PBEsol gives the band of the skeletal bend at N bonded to two C, Hf and Si (mixed with the skeletal bend at Si bonded to N and three Si; Hf-N stretch of N bonded to two C, Hf and Si; one mode per cell) at the reacting site after the step Hf(NEtMe)4 → Hf(NEtMe)3* + NEtMe* on clean silicon (100) surface with p(2×2) dimer buckling (1.2 nm² cell) (remark: not checked against measurements; the product may have lower forms; rough, from few k-points) an integrated IR absorption intensity per cell, summed over both in-plane polarisations of 81 km/mol. PBEsol gives the band of the bend of OH bonded to Mo (mixed with the bend of OH bonded to Si; one mode per cell) at the reacting site after the step O-MoCl4* + H2O → O-MoCl3(OH)* + HCl (earlier: MoCl5 binds at O-H and loses Cl as HCl) on OH-terminated α-cristobalite SiO<sub>2</sub>(101) with 4.9 single Si-OH groups per nm² (1.6 nm² cell) (remark: not checked against measurements; the product may have lower forms) a per-cell infrared absorption intensity for light polarized normal to the surface of 33 km/mol.